Computed values

formula & space group & theory & result \\
\hline
cubic CoScTe & F-43m & r2SCAN meta-GGA & mean vibrational wavenumber of the Co sublattice 191 cm⁻¹; mean vibrational wavenumber of the Sc sublattice 230 cm⁻¹; mean vibrational wavenumber of the Te sublattice 147 cm⁻¹ \\
triclinic RhS2O6F2 & P-1 & r²SCAN+rVV10 & mean vibrational wavenumber of the Rh sublattice 186 cm⁻¹; mean vibrational wavenumber of the S sublattice 678 cm⁻¹; mean vibrational wavenumber of the O sublattice 521 cm⁻¹; mean vibrational wavenumber of the F sublattice 356 cm⁻¹ \\
triclinic AuSeO3 & P-1 & r²SCAN+rVV10 & mean vibrational wavenumber of the Au sublattice 117 cm⁻¹; mean vibrational wavenumber of the Se sublattice 252 cm⁻¹; mean vibrational wavenumber of the O sublattice 460 cm⁻¹ \\
rhombohedral Al2CO & R-3m & r2SCAN meta-GGA & mean vibrational wavenumber of the Al sublattice 383 cm⁻¹; mean vibrational wavenumber of the C sublattice 669 cm⁻¹; mean vibrational wavenumber of the O sublattice 457 cm⁻¹ \\